## SiH4* → SiH3* + H* on Mo(321) precovered with 6.3 I/nm², lateral cell area: 1.11 nm²
harmonic transition-state theory on r2SCAN+rVV10//rev-vdW-DF2 results
remark: the same calculation in rev-vdW-DF2 missed its lab check on clean surfaces' barriers
common logarithm of the rate constant of the back reaction in s⁻¹ per site, at 300 °C and unit coverages: 2.2
log10 of the reactive sticking coefficient at 300 °C, neglecting site blocking by the layer: 0.0

## decomposition of WOCl4* to WOCl3* + Cl* over silicon-terminated tetragonal WSi2(112) with preadsorbed tungsten (18.5 atoms/nm²), lateral cell area: 1.24 nm²
harmonic transition-state theory on r2SCAN+rVV10//rev-vdW-DF2 results
remark: the same calculation in rev-vdW-DF2 missed its lab check on clean surfaces' barriers; the layer is metastable; may be too fast, as any rise to the separated fragments isn't counted; further bonds break past the saddle
log10 of the reaction probability per gas-surface collision at 300 °C: 0.0

## gas-phase protolysis MoHCp(CO)3 + HCl → MoHCl(CO)3 + CpH
ωB97M-V//ωB97X-D3(BJ) results
remark: this method missed its lab check on transition metals' reaction enthalpies
enthalpy change from reactants to products at 298 K: 141.7 kJ mol⁻¹
reaction free energy ΔG at 100 °C and 1 bar: 122.9 kJ mol⁻¹
reaction free energy ΔG at 200 °C and 1 bar: 118.0 kJ mol⁻¹
reaction free energy ΔG at 300 °C and 1 bar: 113.2 kJ mol⁻¹
reaction free energy ΔG at 400 °C and 1 bar: 108.6 kJ mol⁻¹

## MoC (space group P-6m2), Au migration by the vacancy mechanism, on C's site, paired with a vacancy of C, rich limits set by the pure elements or spontaneous vacancies, ignoring other compounds
RPBE on r2SCAN geometries results
remark: the same calculation in r2SCAN missed its lab check; an upper bound; diffusion in real samples may be far faster
Q with thermal equilibrium vacancies (Mo-rich limit): 3.56 eV
Q with thermal equilibrium vacancies (C-rich limit): 3.93 eV

## Ti2AlN (space group P63/mmc), Sb_Al defect
PBEsol on r2SCAN geometries results
remark: not checked against measurements
dissolution energy of Sb with elemental bulk Sb and Al as reference states: -0.11 eV

## hydroxylated α-Al2O3(0001), with 15.3 bridging OH per nm², band of the bend of CH bonded to two C and Ru (mixed with the bend of OH bonded to two Al; the 5th highest in wavenumber of 5 such; 5 modes per cell) at the reacting site after the step O-H* + Ru(EtCp)2 → O-Ru(EtCp)* + EtCpH, 1.4 nm² cell
r2SCAN+rVV10 results
remark: not checked against measurements; the product may have lower forms
integrated IR absorption intensity per cell, polarised along the surface normal: 130 km/mol

## RhOCp adsorbed on Rh(100)
RPBE//rev-vdW-DF2 results
remark: the same calculation in rev-vdW-DF2 missed its lab check; a bond is so stretched that an adsorbate may be little more than its pieces
formation energy ΔEf with respect to solid rhodium and gaseous CH4, H2O and H2: 6.82 eV

## slab model of the orthorhombic Pca21 HfO2 (011) surface (free-standing, 8 cation layers), polarization along c, per 37 Å² cell: 1 H2O on each side, 1 H⁺ removed from the positive side and added to the negative side
one-shot HSE06 on r2SCAN+rVV10 orbitals and geometries results
remark: not checked against measurements; the bare film is only metastable
energy change per cell on H2O uptake, relative to the bare film (negative if favourable): -4.239 eV